First-principles data

Compound & Symmetry & System & Functional & Volume [Å³ per atom] \\
\hline
Al₃GaBP₅ & Cm & - & GFN1-xTB (tight binding) & 19.6 \\
MnCo2InN & P4/mmm & +0.8% uniaxial strain along [001] & MACE-MPA-0 (machine-learned potential) & 11.8 \\